Simulation summary

Q: What does rev-vdW-DF2 give for the band of the antisymmetric Al-C stretch of CH3 bonded to Al (mixed with the rock of CH3 bonded to Al; one mode per cell) at the reacting site after the step Si-H* + AlMe3 → Si-AlMe2* + CH4 on dimerized Si(100) slab (2×1 reconstruction, one terminal H per dimer atom) (1.2 nm² cell) (remark: the product may have lower forms)?
A: The mean internuclear distance r of the bonds taking part in the stretch is 1.964 angstrom.

Task: estimate the rev-vdW-DF2 result for the band of the Si-O stretch of OH bonded to Mo and Si (mixed with the motion of the slab's own bonds; one mode per cell) at the reacting site after the step Mo(CO)6 → Mo(CO)5* + CO on hydroxylated α-cristobalite SiO2(101) (single silanols, 4.9 OH/nm²) (1.6 nm² cell) (remark: the product may have lower forms).
Answer: mean internuclear distance r of the bonds taking part in the stretch 1.665 angstrom

Task: estimate the r2SCAN+rVV10 result for the band of the Si-Si stretch of SiH bonded to two Cl and Si (mixed with the motion of the slab's own bonds; symmetric Si-Cl stretch of Cl bonded to Si; one mode per cell) at the reacting site after the step SiH2Cl2(g) → SiHCl2* + H* (at the two atoms of one dimer (bare Si and bare Si)) on clean Si0.5Ge0.5(001)-2×1 (2.5 nm² cell) (remark: the product may have lower forms).
Answer: mean internuclear distance r of the bonds taking part in the stretch 2.318 angstrom, bond-parallel Cartesian force constant k∥ between the two bonded atoms 9.9 eV/Å² and portion of the band attributable to the stated motion 29 %

Task: estimate the PBEsol result for the band of the Si-H stretch of SiH3 bonded to Si (the lower in wavenumber of 2 such; one mode per cell) at the reacting site after the step Si2H6(g) → Si2H5* + H* (at neighbouring atoms of two dimers in one row (bare Ge and bare Ge)) on adsorbate-free Ge(001)-(2x1) (2.6 nm² cell) (remark: the product may have lower forms).
Answer: mean internuclear distance r of the bonds taking part in the stretch 1.513 angstrom

Task: estimate the PBEsol result for the band of the symmetric C-H stretch of CH3 bonded to N (one mode per cell) at the reacting site after the step N-H* + SiMe2(NMe2)2 → N-SiMe(NMe2)2* + CH4 on β-Si3N4(0001) with 6.0 NH2 and 6.0 NH per nm² (1.5 nm² cell) (remark: the product may have lower forms).
Answer: mean internuclear distance r of the bonds taking part in the stretch 1.113 angstrom

Task: estimate the rev-vdW-DF2 result for the band of the O-H stretch of OH bonded to two Al (the higher in wavenumber of 2 such; 2 modes per cell) at the reacting site before the step O-H* + O-HfCl3* → (O)2HfCl2* + HCl (earlier: HfCl4 binds at O-H and loses Cl as HCl) on hydroxylated α-Al2O3(0001), with 15.3 bridging OH per nm² (1.4 nm² cell).
Answer: mean internuclear distance r of the bonds taking part in the stretch 0.969 angstrom

Task: estimate the r2SCAN+rVV10 result for the band of the O-H stretch of OH bonded to Hf (3 modes per cell) on hydroxylated monoclinic HfO2(-111) with terminal and bridging OH densities of 2.3 and 2.3 nm⁻² respectively (1.3 nm² cell).
Answer: mean internuclear distance r of the bonds taking part in the stretch 0.961 angstrom and bond-parallel Cartesian force constant k∥ between the two bonded atoms 49.7 eV/Å²

Q: What does HSE06-D3(BJ) give for the band of the N-H stretch of hydrogen-bonded NH2 bonded to Al (one mode per cell) at the reacting site after the step N-H* + HfCl4 → N-HfCl3* + HCl on AlN(10-10) with all Al on-top sites singly occupied by NH2 and all N on-top sites by H (0.9 nm² cell) (remark: the product may have lower forms)?
A: The mean internuclear distance r of the bonds taking part in the stretch is 1.020 angstrom.